Compound & Symmetry & Theory & Atomic volume [A^3/atom] \\
\hline
WRu2Ni2 & Fmm2 & MACE-MPA-0 (machine-learned potential) & 13 \\
Mo3Rh & Pm-3n & DFT (r2SCAN) & 15 \\
Ta2W & Cmcm & PET-OMat-S (machine-learned potential) & 17 \\
HfNb3Rh12 & Im-3m & DFT (PBEsol) & 14 \\